{"compound": "Ba2N3PTi2", "space_group": "Imma, orthorhombic", "method": "DFT (LDA)", "remark": "doubtful: it includes the strain energy of another functional's geometry", "enthalpy of mixing ΔH_mix from the P4/nmm end members BaTiN2 and BaTiP2 [meV per atom]": 103.4}